{"compound": "ordered MgLaAgSi₁.₅Ge₀.₅", "space_group": "C2", "method": "r2SCAN+SOC", "density of states within about 0.2 eV of the Fermi energy [states/eV per atom]": 0.401}
{"compound": "PdAl2", "space_group": "Fm-3m", "method": "DFT-PBEsol", "density of states within about 0.2 eV of the Fermi energy [states/eV per atom]": 0.384, "Fermi velocity averaged over the Fermi surface [10⁵ m/s]": 10.60}
{"compound": "Ag3 Au1 In1 Sn1", "space_group": "P3m1", "method": "N12", "density of states within about 0.2 eV of the Fermi energy [states/eV per atom]": 0.342}
{"compound": "Mo2 Nb2 Ru1", "space_group": "I4/mmm", "method": "DFT-PBEsol", "density of states within about 0.2 eV of the Fermi energy [states/eV per atom]": 0.804, "Drude plasma energy ħω_p averaged over directions [eV]": 5.071, "ħω_p,ab [eV]": 5.351, "c-axis Drude plasma frequency [eV]": 4.457, "orientation-averaged ρλ product [10⁻¹⁶ Ω m²]": 9.771, "resistivity–mean free path product in the basal plane [10⁻¹⁶ Ω m²]": 8.803}
{"compound": "CaLaZn", "space_group": "I4mm", "method": "LDA+SOC", "density of states within about 0.2 eV of the Fermi energy [states/eV per atom]": 0.891, "Fermi velocity averaged over the Fermi surface [10⁵ m/s]": 2.678}
{"compound": "Mg1 Pd6 Y1", "space_group": "P4/mmm", "system": "on the lattice of CaMgPd6", "method": "DFT (LDA)", "density of states within about 0.2 eV of the Fermi energy [states/eV per atom]": 0.897}
{"compound": "C1 Mg1 Ti1 Zr2", "space_group": "P4/mmm", "system": "on the lattice of MgScZr2C", "method": "AM05", "density of states within about 0.2 eV of the Fermi energy [states/eV per atom]": 0.618}
{"compound": "Cu1 W1", "space_group": "P4/mmm", "method": "SG4", "density of states within about 0.2 eV of the Fermi energy [states/eV per atom]": 0.839, "Fermi velocity averaged over the Fermi surface [10⁵ m/s]": 4.841, "Drude plasma energy ħω_p averaged over directions [eV]": 7.190, "ħω_p,ab [eV]": 7.972, "c-axis Drude plasma frequency [eV]": 5.287, "orientation-averaged ρλ product [10⁻¹⁶ Ω m²]": 6.104}
{"compound": "Nb2N", "space_group": "R-3m", "system": "at 8 GPa", "method": "DFT-PBEsol", "density of states within about 0.2 eV of the Fermi energy [states/eV per atom]": 0.670, "Fermi velocity averaged over the Fermi surface [10⁵ m/s]": 4.423}
{"compound": "Ge2 Hf1 Nb2 Ta1", "space_group": "I4mm", "method": "WC+SOC", "density of states within about 0.2 eV of the Fermi energy [states/eV per atom]": 0.403}
{"compound": "Mn1 Te4 Ti1", "space_group": "P3̄m1", "system": "at 1.5 GPa", "method": "rVV10", "density of states within about 0.2 eV of the Fermi energy [states/eV per atom]": 0.606, "spin polarization near the Fermi level [%]": -20.24, "max. atomic spin moment ms [μ_B]": 2.924}
{"compound": "ThCr2Si2-type ScCo₂Si₂", "method": "HISS", "density of states within about 0.2 eV of the Fermi energy [states/eV per atom]": 0.217}
{"compound": "Ag5Al3", "space_group": "P4/mmm", "method": "r2SCAN+D3(BJ)", "density of states within about 0.2 eV of the Fermi energy [states/eV per atom]": 0.249}
{"compound": "Ca1 La1 O6 Zr2", "space_group": "R32", "method": "DFT-PBEsol", "density of states within about 0.2 eV of the Fermi energy [states/eV per atom]": 0.442}
{"compound": "B1 In3 N2 P2", "space_group": "P4̄m2", "system": "+1.5% biaxial strain in the (001) plane", "method": "DFT-HSE06", "density of states within about 0.2 eV of the Fermi energy [states/eV per atom]": 0.047, "elastic strain energy [meV/atom]": 3.829, "average in-plane stress (tensile positive) [GPa]": 2.434}
{"compound": "Sc2TiC2", "space_group": "C2/c", "method": "optB88-vdW", "density of states within about 0.2 eV of the Fermi energy [states/eV per atom]": 0.599}
{"compound": "Co1 Ge2 Ir1", "space_group": "Pmn2₁", "system": "+2% uniaxial strain along [010], other dimensions held", "method": "r2SCAN+SOC", "density of states within about 0.2 eV of the Fermi energy [states/eV per atom]": 0.706}
{"compound": "C1 N1 Ru1 Ti3", "space_group": "Amm2", "method": "DFT-HSE06", "density of states within about 0.2 eV of the Fermi energy [states/eV per atom]": 0.485}
{"compound": "Pd1 Ru1 Ti4", "space_group": "P4/mmm", "method": "DFT-PBEsol", "density of states within about 0.2 eV of the Fermi energy [states/eV per atom]": 0.681, "shear modulus (VRH average) [GPa]": 80.91, "E_Hill [GPa]": 209.0, "stiffness matrix element C11 [GPa]": 289.0, "stiffness matrix element C12 [GPa]": 106.5, "stiffness matrix element C13 [GPa]": 124.1}
{"compound": "VW2CN2", "space_group": "C2", "system": "at 15 GPa", "method": "DFT-r2SCAN", "density of states within about 0.2 eV of the Fermi energy [states/eV per atom]": 0.329}
{"compound": "B1 Si2 Ti6", "space_group": "P6̄2m", "method": "DFT-PBEsol", "density of states within about 0.2 eV of the Fermi energy [states/eV per atom]": 0.726}
{"compound": "BaCu2AsP", "space_group": "I4mm", "method": "SOGGA", "density of states within about 0.2 eV of the Fermi energy [states/eV per atom]": 0.470}
{"compound": "Mo1 Si6 Ti1 W1", "space_group": "Fmm2", "method": "TM", "density of states within about 0.2 eV of the Fermi energy [states/eV per atom]": 0.315}
{"compound": "CaCo2Ge2", "space_group": "I4/mmm", "method": "SOGGA", "density of states within about 0.2 eV of the Fermi energy [states/eV per atom]": 0.451}